Computed values

layer of (001)-oriented m-HfO<sub>2</sub> with an amorphous SiO<sub>2</sub> underlayer, Hf atom (bonded to 6 O at 1.95 to 2.23 Å and 1 H at 2.43 Å; bonded to the added H; 1.1 Å into the monoclinic HfO2 from the interface) at interstitial H (charge -1; 0.8 Å into the amorphous SiO2 from the interface) in a stack by HSE06 ΔSCF (remark: atoms' shifts narrowly missed their lab check; one small model of the interface; the frozen core made Hf's shifts 21% too large in test molecules) => E<sub>B</sub>(Hf 4f, with defect) − E<sub>B</sub>(Hf 4f, same atom without defect) -0.41 eV
amorphous HfO<sub>2</sub>/monolayer MoS<sub>2</sub> stack, Hf atom (bonded to 6 O at 1.92 to 2.42 Å; 5.7 Å into the amorphous HfO2 from the interface) in a stack by HSE06 ΔSCF on HSE06+D3(BJ) geometries (remark: atoms' shifts narrowly missed their lab check; one small model of the interface; the frozen core made Hf's shifts 21% too large in test molecules) => ΔE<sub>B</sub>(Hf 4f) referenced to the average line position inside the a-HfO<sub>2</sub> layer -0.30 eV